{"compound": "am-SiO2 with a surface F concentration of 4.1 at./nm²", "system": "N atom (bonded to 2 C and Mo) of intact adsorbed Mo(NtBu)2(NMe2)2, coverage = 0.69/nm2", "method": "r²SCAN on r²SCAN+rVV10 geometries", "remark": "one small patch, and a learned potential made the glass; the surface is metastable, as it has a lower form", "Bader charge of N (ground state) [e]": -1.17, "Bader charge of N (with the core hole, counting its charge) [e]": -1.16, "adsorbate's gain of Bader electrons with the core hole (which overstates the charge transfer)": 0.06}
{"compound": "wurtzite aluminum nitride", "system": "Ga_Al–V_Al center, in the q = -3 charge state", "method": "r2SCAN meta-GGA", "Bader charge of N (one atom 1.3 Å from the defect's centre) [e]": -2.09, "Bader charge of N (one atom 2.1 Å from the defect's centre) [e]": -2.21, "Bader charge of N (mean over 2 atoms 2.6 Å from the defect's centre) [e]": -2.34, "Bader charge of Al (mean over 4 atoms 2.7 Å from the defect's centre) [e]": 2.41, "Bader charge of N (mean over 2 atoms 3.1 Å from the defect's centre) [e]": -2.25, "Bader charge of N (one atom 3.7 Å from the defect's centre) [e]": -2.37}
{"compound": "bare (10-10) face of GaN", "system": "surface N atom (bonded to 3 Ga, and to Al of the adsorbate; level with the adsorbate-free surface's top heavy atom; one of 2 alike) beside reacted AlCl3 (split into AlCl2 (on Ga and N) and Cl (on Ga)), coverage = 1.01/nm2", "method": "r²SCAN on r²SCAN+rVV10 geometries", "remark": "other products may be lower", "Bader charge of N (ground state) [e]": -1.79, "Bader charge of N (with the core hole, counting its charge) [e]": -1.44, "range of the initial-state N 1s shifts over the like atoms (highest less lowest) [eV]": 0.18}
{"compound": "c-boron nitride", "system": "C_B–H_i center, charge -2, atom: N with 1 C at 1.47 Å and 3 B at 1.51 to 1.62 Å, 1.5 Å from the defect", "method": "r2SCAN meta-GGA", "Bader charge of N (ground state) [e]": -1.93, "change in the Bader charge of N (from the perfect crystal) [e]": 0.26}
{"compound": "β-Si3N4", "space_group": "P63/m", "system": "Hf on Si's site next to P on Si's site, charge -1", "method": "r2SCAN meta-GGA", "Bader charge of N (mean over 2 atoms 3.3 Å from the defect's centre) [e]": -2.12, "Bader charge of N (one atom 3.4 Å from the defect's centre) [e]": -2.31, "Bader charge of Si (mean over 2 atoms 3.6 Å from the defect's centre) [e]": 3.07, "Bader charge of N (one atom 3.7 Å from the defect's centre) [e]": -2.17, "Bader charge of N (one atom 4.0 Å from the defect's centre) [e]": -2.32, "Bader charge of N (mean over 2 atoms 4.3 Å from the defect's centre) [e]": -2.32}